{"formula": "α-cristobalite SiO2(101) slab terminated by single silanols at a coverage of 4.9 nm⁻²", "case": "reaction Ru(tmm)(CO)3 → Ru(tmm)(CO)2* + CO (Ru(tmm)(CO)3 = tricarbonyl(trimethylenemethane)ruthenium) at a full inhibitor layer of (dimethylamino)trimethylsilane (bound by SiMe3(NMe2) + H* → SiC3H9* + C2H7N; 2.5 per nm²), less one molecule per cell,, A = 1.63 nm², P = 10 Pa", "xc": "transition-state theory on r²SCAN+rVV10", "remark": "not checked against measurements; with estimated vibrations", "log₁₀ of the Arrhenius prefactor for the surface reaction starting from the adsorbed state, in s⁻¹, at 250 °C": 13.7, "common logarithm of the forward reaction rate coefficient (per second, from the adsorbed state) at 250 °C": -4.5}
{"formula": "clean Cu(111) surface", "case": "reaction [C5H4N]* + Ru(tmm)(CO)3 → [C5H4N]Ru(tmm)(CO)2* + CO (Ru(tmm)(CO)3 = tricarbonyl(trimethylenemethane)ruthenium) at a full inhibitor layer of pyridine (bound by pyridine → C5H4N* + ½ H2; 4.7 per nm²), less one molecule per cell,, A = 1.48 nm², P = 10 Pa", "xc": "transition-state theory on r²SCAN+rVV10", "remark": "not checked against measurements; from a constrained structure, not a true saddle; with estimated vibrations", "log₁₀ of the Arrhenius prefactor for the surface reaction starting from the adsorbed state, in s⁻¹, at 250 °C": 12.6, "common logarithm of the forward reaction rate coefficient (per second, from the adsorbed state) at 250 °C": -18.2}
{"formula": "bare Mo(110)", "case": "reaction MoF6 → MoF4* + F* + F* at a full inhibitor layer of trimethoxy(propyl)silane (bound by Si(nPr)(OMe)3 → SiC5H13O2* + CH2O* + ½ H2; 2.0 per nm²), 1.54 nm² cell, gas at 10 Pa", "xc": "transition-state theory on r²SCAN+rVV10", "remark": "not checked against measurements; from a constrained structure, not a true saddle; the adsorbed precursor is ionized, so this holds only at about one per cell; the inhibitors move aside, over an unknown barrier; the rate leaves out the wait in a deeper state, so may be far too fast; the top may be a constrained point on the way into the layer; with estimated vibrations", "log₁₀ of the Arrhenius prefactor for the surface reaction starting from the adsorbed state, in s⁻¹, at 400 °C": 12.2, "common logarithm of the forward reaction rate coefficient (per second, from the adsorbed state) at 400 °C": 9.9}
{"formula": "clean Co(0001) surface", "case": "reaction HfCp2Me2 → Hf(C5H5)2Me* + Me* (HfCp2Me2 = bis(cyclopentadienyl)dimethylhafnium), A = 0.84 nm², P = 10 Pa", "xc": "transition-state theory on r²SCAN+rVV10", "remark": "this method missed its lab check on sticking probabilities; an approximate top, which may be no true saddle; crowded by its periodic images; with estimated vibrations", "log₁₀ of the Arrhenius prefactor for the surface reaction starting from the adsorbed state, in s⁻¹, at 250 °C": 12.3, "common logarithm of the forward reaction rate coefficient (per second, from the adsorbed state) at 250 °C": 11.4}
{"formula": "bare W(110)", "case": "reaction [C3H4F3S]* + Hf(NMe2)4 → NMe2* + [C3H4F3S]Hf(NMe2)3 (Hf(NMe2)4 = tetrakis(dimethylamido)hafnium) at a full inhibitor layer of CF3C2H4SH (bound by CF3C2H4SH → C3H4SF3* + ½ H2; 6.1 per nm²), less one molecule per cell,, 1.48 nm² cell, gas at 10 Pa", "xc": "transition-state theory on r²SCAN+rVV10", "remark": "not checked against measurements; an inhibitor lifts off the surface, over an unknown barrier; from a constrained structure, not a true saddle; the reference layer relaxed to a lower form; with estimated vibrations", "log₁₀ of the Arrhenius prefactor for the surface reaction starting from the adsorbed state, in s⁻¹, at 250 °C": 8.5, "common logarithm of the forward reaction rate coefficient (per second, from the adsorbed state) at 250 °C": -58.3}
{"formula": "dimerized Ge(100)-(2×1) surface saturated with one H atom per dimer atom", "case": "reaction MoO2Cl2 → MoO2Cl2* (in which the surface's Ge-Ge bond parts), A = 1.28 nm², P = 10 Pa", "xc": "transition-state theory on r²SCAN+rVV10", "remark": "this method missed its lab check on sticking probabilities; with estimated vibrations", "log₁₀ of the Arrhenius prefactor for the surface reaction starting from the adsorbed state, in s⁻¹, at 250 °C": 12.2, "common logarithm of the forward reaction rate coefficient (per second, from the adsorbed state) at 250 °C": -1.2}
{"formula": "β-phase Si3N4 (0001) facet with areal densities [Si-H] = 6.0 nm⁻² and [NH] = 6.0 nm⁻²", "case": "reaction Si-H* + HfCp(NMe2)3 → Si-Hf(C5H5)(NMe2)2* + HNMe2 (HfCp(NMe2)3 = (cyclopentadienyl)tris(dimethylamido)hafnium), A = 1.50 nm², P = 10 Pa", "xc": "transition-state theory on r²SCAN+rVV10", "remark": "this method missed its lab check on sticking probabilities; a lower path may exist; with estimated vibrations", "log₁₀ of the Arrhenius prefactor for the surface reaction starting from the adsorbed state, in s⁻¹, at 250 °C": 9.3, "common logarithm of the forward reaction rate coefficient (per second, from the adsorbed state) at 250 °C": -10.7}
{"formula": "bare Ru(0001)", "case": "reaction HfCl4 → HfCl3* + Cl* at a full inhibitor layer of CF3C2H4SH (bound by CF3C2H4SH → C3H4SF3* + ½ H2; 5.7 per nm²), 1.57 nm² cell, gas at 10 Pa", "xc": "transition-state theory on r²SCAN+rVV10", "remark": "not checked against measurements; an inhibitor lifts off the surface, over an unknown barrier; from a constrained structure, not a true saddle; includes a rearrangement of the surface; the inhibitors move aside, over an unknown barrier; the top may be a constrained point on the way into the layer; with estimated vibrations", "log₁₀ of the Arrhenius prefactor for the surface reaction starting from the adsorbed state, in s⁻¹, at 250 °C": 12.4, "common logarithm of the forward reaction rate coefficient (per second, from the adsorbed state) at 250 °C": -17.0}
{"formula": "amorphous HfO2 with 6.7 OH per nm²", "case": "reaction O-H* + HfCp(OMe)3 → O-Hf(OMe)3* + CpH (HfCp(OMe)3 = (cyclopentadienyl)trimethoxohafnium) at a full inhibitor layer of butanethiol (bound by BuSH + OH* → C4H9S* + H2O; 3.3 per nm²), 1.19 nm² cell, gas at 10 Pa", "xc": "transition-state theory on r²SCAN+rVV10", "remark": "not checked against measurements; one patch of a glass that a learned potential made; with estimated vibrations", "log₁₀ of the Arrhenius prefactor for the surface reaction starting from the adsorbed state, in s⁻¹, at 250 °C": 7.3, "common logarithm of the forward reaction rate coefficient (per second, from the adsorbed state) at 250 °C": -6.1}
{"formula": "amorphous WO3 with 4.1 × 10¹⁴ OH/cm² (model of W native oxide)", "case": "reaction O-[C6H11]* + MoCl5 → O-MoCl4* + [C6H11]Cl at a full inhibitor layer of 3-hexyne (bound by hexyne + H* → C6H11*; 2.7 per nm²), less one molecule per cell,, A = 1.46 nm², P = 10 Pa", "xc": "transition-state theory on r²SCAN+rVV10", "remark": "not checked against measurements; a higher saddle may lie on the way; from a constrained structure, not a true saddle; may be too low, as electrons probably enter the slab's coarsely sampled conduction band; one patch of a glass that a learned potential made; with estimated vibrations", "log₁₀ of the Arrhenius prefactor for the surface reaction starting from the adsorbed state, in s⁻¹, at 400 °C": 13.2, "common logarithm of the forward reaction rate coefficient (per second, from the adsorbed state) at 400 °C": -10.5}
{"formula": "non-crystalline RuO2 skin on Ru(0001) carrying 3.8 OH groups per nm² (native oxide of ruthenium, modelled)", "case": "reaction [C5H7O2]* + MoCl5 → Cl* + [C5H7O2]MoCl4* at a full inhibitor layer of acetylacetone (enol) (bound by Hacac + OH* → C5H7O2* + H2O; 2.5 per nm²), A = 1.57 nm², P = 10 Pa", "xc": "transition-state theory on r²SCAN+rVV10", "remark": "not checked against measurements; from a constrained structure, not a true saddle; one patch of a glass that a learned potential made; the top may be a constrained point on the way into the layer; with estimated vibrations", "log₁₀ of the Arrhenius prefactor for the surface reaction starting from the adsorbed state, in s⁻¹, at 400 °C": 13.2, "common logarithm of the forward reaction rate coefficient (per second, from the adsorbed state) at 400 °C": -1.4}
{"formula": "a-Al2O3 with an OH site density of 7.2 sites/nm²", "case": "reaction O-H* + MoO2(acac)2 → O-MoO2(acac)* + Hacac (MoO2(acac)2 = bis(acetylacetonato)dioxomolybdenum) at a full inhibitor layer of bis(dimethylamino)dimethylsilane (bound by SiMe2(NMe2)2 + H* → SiC4H12N* + C2H7N; 1.8 per nm²), less one molecule per cell,, A = 1.11 nm², P = 10 Pa", "xc": "transition-state theory on r²SCAN+rVV10", "remark": "not checked against measurements; crowded by its periodic images; from a constrained structure, not a true saddle; one patch of a glass that a learned potential made; the slab has a lower form; the true top may be higher; with estimated vibrations", "log₁₀ of the Arrhenius prefactor for the surface reaction starting from the adsorbed state, in s⁻¹, at 250 °C": 13.1}
{"formula": "bare cubic TaN(100), distorted", "case": "reaction hexyne → C6H10* (in which its C bonds to the surface's N; hexyne = 3-hexyne), 1.54 nm² cell, gas at 10 Pa", "xc": "transition-state theory on r²SCAN+rVV10", "remark": "this method missed its lab check on sticking probabilities; a structure isn't fully relaxed; the ideal slab's distortion is peculiar to this cell; with estimated vibrations", "log₁₀ of the Arrhenius prefactor for the surface reaction starting from the adsorbed state, in s⁻¹, at 250 °C": 12.0, "common logarithm of the forward reaction rate coefficient (per second, from the adsorbed state) at 250 °C": -0.6}
{"formula": "hydroxylated ZrO2(-111) in the monoclinic phase, with 4.5 bridging OH/nm²", "case": "reaction Ru(acac)3 → Ru(acac)2* + acac* (Ru(acac)3 = tris(acetylacetonato)ruthenium), A = 1.33 nm², P = 10 Pa", "xc": "transition-state theory on r²SCAN+rVV10", "remark": "this method missed its lab check on sticking probabilities; a lower, reacted state exists; with estimated vibrations", "log₁₀ of the Arrhenius prefactor for the surface reaction starting from the adsorbed state, in s⁻¹, at 250 °C": 11.5, "common logarithm of the forward reaction rate coefficient (per second, from the adsorbed state) at 250 °C": 3.5}
{"formula": "bare TiN(100) surface", "case": "reaction [CH3S]* + MoCl5 → Cl* + [CH3S]MoCl4 at a full inhibitor layer of methanethiol (bound by MeSH → CH3S* + ½ H2; 6.2 per nm²), A = 1.78 nm², P = 10 Pa", "xc": "transition-state theory on r²SCAN+rVV10", "remark": "not checked against measurements; from a constrained structure, not a true saddle; its electronic state is in doubt; the adsorbed precursor is ionized, so this holds only at about one per cell; with estimated vibrations", "log₁₀ of the Arrhenius prefactor for the surface reaction starting from the adsorbed state, in s⁻¹, at 400 °C": 10.8}
{"formula": "bare Pt(111)", "case": "reaction [C4H7O]* + Hf(NMe2)4 → NMe2* + [C4H7O]Hf(NMe2)3* (Hf(NMe2)4 = tetrakis(dimethylamido)hafnium) at a full inhibitor layer of butanal (bound by butanal → C4H7O* + ½ H2; 5.4 per nm²), 1.67 nm² cell, gas at 10 Pa", "xc": "transition-state theory on r²SCAN+rVV10", "remark": "not checked against measurements; a structure isn't fully relaxed; from a constrained structure, not a true saddle; the reference layer relaxed to a lower form; with estimated vibrations", "log₁₀ of the Arrhenius prefactor for the surface reaction starting from the adsorbed state, in s⁻¹, at 250 °C": 9.2, "common logarithm of the forward reaction rate coefficient (per second, from the adsorbed state) at 250 °C": -18.5}
{"formula": "H-terminated Si0.5Ge0.5(100)-(2×1) (one H per dimer atom)", "case": "reaction Ge-H* + RuO4 → Ge-(RuO4·H)*, A = 1.22 nm², P = 10 Pa", "xc": "transition-state theory on r²SCAN+rVV10", "remark": "this method missed its lab check on sticking probabilities; a lower, reacted state exists; one random arrangement of the alloy; with estimated vibrations", "log₁₀ of the Arrhenius prefactor for the surface reaction starting from the adsorbed state, in s⁻¹, at 250 °C": 12.2, "common logarithm of the forward reaction rate coefficient (per second, from the adsorbed state) at 250 °C": 11.6}
{"formula": "amorphous MoO3 with 4.1 OH per nm² (a model of molybdenum's native oxide), carrying the product of Ru(chd)(CO)3 → Ru(chd)(CO)2* + CO", "case": "reaction Ru(chd)(CO)2* + H2 → RuH(CO)2(chd·H)*, A = 1.46 nm², P = 10 Pa", "xc": "transition-state theory on r²SCAN+rVV10", "remark": "not checked against measurements; its electronic state is in doubt; one patch of a glass that a learned potential made; the precursor's own reaction is doubtful; with estimated vibrations", "log₁₀ of the Arrhenius prefactor for the surface reaction starting from the adsorbed state, in s⁻¹, at 250 °C": 11.3, "common logarithm of the forward reaction rate coefficient (per second, from the adsorbed state) at 250 °C": 6.7}
{"formula": "wurtzite CoO(0001) with 5.7 bridging OH per nm² (a model of cobalt's native oxide)", "case": "reaction Mo(cht)(CO)3 → Mo(cht)(CO)2* + CO (Mo(cht)(CO)3 = tricarbonyl(cycloheptatriene)molybdenum), 1.40 nm² cell, gas at 10 Pa", "xc": "transition-state theory on r²SCAN+rVV10", "remark": "this method missed its lab check on sticking probabilities; an approximate top, which may be no true saddle; includes a rearrangement of the surface; the adsorbed molecule has a nearly broken bond; the saddle may be that of another motion", "log₁₀ of the Arrhenius prefactor for the surface reaction starting from the adsorbed state, in s⁻¹, at 250 °C": 11.9, "common logarithm of the forward reaction rate coefficient (per second, from the adsorbed state) at 250 °C": 1.2}
{"formula": "amorphous Ta2O5 surface with 4.7 OH per nm², after Mo(C6H6)2 adsorption via H transfer from O-H* to a C6H6 ligand, giving O-Mo(C6H6)(C6H6·H)*", "case": "reaction Mo(C6H6)(C6H6·H)* + H2 → MoH(C6H6)* + C6H6·H2, A = 1.27 nm², P = 10 Pa", "xc": "transition-state theory on r²SCAN+rVV10", "remark": "not checked against measurements; a barrierless path may exist; a higher saddle may lie on the way; a lower path may exist; an unconfirmed saddle; one patch of a glass that a learned potential made; the slab has a lower form; with estimated vibrations", "log₁₀ of the Arrhenius prefactor for the surface reaction starting from the adsorbed state, in s⁻¹, at 250 °C": 11.5}
{"formula": "H-terminated Si(110) (one H per top-layer Si atom)", "case": "reaction Si-H* + MoCl5 → Si-Cl* + MoHCl4, A = 1.25 nm², P = 10 Pa", "xc": "transition-state theory on r²SCAN+rVV10", "remark": "this method missed its lab check on sticking probabilities", "log₁₀ of the Arrhenius prefactor for the surface reaction starting from the adsorbed state, in s⁻¹, at 250 °C": 12.2, "common logarithm of the forward reaction rate coefficient (per second, from the adsorbed state) at 250 °C": 3.4}